The reaction N-H* + Si(nBu)(OH)3 → N-Si(nBu)(OH)2* + H2O (Si(nBu)(OH)3 = butyltrihydroxysilane) on amorphous Si3N4 with 4.3 NH2 and 4.3 NH per nm² (1.16 nm² cell, gas at 10 Pa) was studied in transition-state theory on HSE06-D3(BJ)//r²SCAN+rVV10 (remark: r2SCAN+rVV10 missed its lab check on sticking probabilities; its edge-sharing tetrahedra may be unusually reactive; one patch of a glass that a learned potential made; the slab has a lower form; with estimated vibrations), where its log10 k_fwd (k_fwd in s⁻¹, adsorbed reactant) at 250 °C equals -3.3.
The reaction O-H* + MoCl5 → O-MoCl4* + HCl at a full inhibitor layer of HCOOH (bound by HCOOH + OH* → CHO2* + H2O; 4.1 per nm²), less one molecule per cell, on a-SiO₂ with a surface OH coverage of 4.1 per nm² (1.45 nm² cell, gas at 10 Pa) was studied in transition-state theory on HSE06-D3(BJ)//r²SCAN+rVV10 (remark: not checked against measurements; one patch of a glass that a learned potential made; the slab has a lower form; with estimated vibrations), where its log10 k_fwd (k_fwd in s⁻¹, adsorbed reactant) at 400 °C equals -1.0.
Within transition-state theory on rev-vdW-DF2//r²SCAN+rVV10, the reaction O-H* + HfCpCl3 → O-Hf(C5H5)Cl2* + HCl (HfCpCl3 = trichloro(cyclopentadienyl)hafnium) at a full inhibitor layer of (dimethylamino)trimethylsilane (bound by SiMe3(NMe2) + H* → SiC3H9* + C2H7N; 2.5 per nm²) on a-HfO₂ with a surface OH coverage of 6.7 per nm² (1.19 nm² cell, gas at 10 Pa) (remark: not checked against measurements; from a constrained structure, not a true saddle; one patch of a glass that a learned potential made; with estimated vibrations) is found to have a log10 k_fwd (k_fwd in s⁻¹, adsorbed reactant) at 250 °C of -3.8.